Calculated properties

Calculations on the (010) surface of Sn2Ge3S2Te3 (Cm) (6.2 Å film) with DFT-PBEsol yield a mean distance to the nearest neighbour of 2.607 Å, a distance between the film's outermost nuclei of 4.237 Å and a shortest distance between two atoms of 2.218 Å.